Ba3(SeO3)2I2 (C2/c, No. 15) was studied in DFT (r2SCAN), where its mean Bader basin volume (Ba) equals 25.8 Å³, its mean Bader basin volume (Se) equals 18.4 Å³, its mean Bader basin volume (I) equals 51.6 Å³ and its mean Bader basin volume (O) equals 16.6 Å³. Ba2Ag3InBi4 (P-4m2, No. 115) was studied in r²SCAN+rVV10, where its interband ε2 (0.5 eV) equals 26, its interband ε2 (0.75 eV) equals 14, its interband ε2 (1 eV) equals 12, its interband ε2 (1.25 eV) equals 12, its interband ε2 (1.5 eV) equals 15 and its interband ε2 (2 eV) equals 17.